Simulation summary

When RbAgF₆ (space group #148) is calculated with r²SCAN, the energy to give off F2 is 0.61 eV per molecule and the mass that the first step gives off as F2 is 12.4 %.

When Li₄RhF₇ (space group #216) is calculated with r²SCAN, the energy to give off F2 is 4.87 eV per molecule and the mass that the first step gives off as F2 is 21.6 %.

We ran r²SCAN on RbAgF4 (space group I4/mcm) and found that its energy to give off F2 is 2.38 eV per molecule and its mass that the first step gives off as F2 is 7.1 %.

When Rb₃NiF₇ (space group #127) is calculated with r²SCAN, the energy to give off F2 is 3.20 eV per molecule and the mass that the first step gives off as F2 is 4.2 %.

When CaAg2F8 (space group I422) is calculated with r²SCAN, the energy to give off F2 is 1.68 eV per molecule and the mass that the first step gives off as F2 is 9.3 %.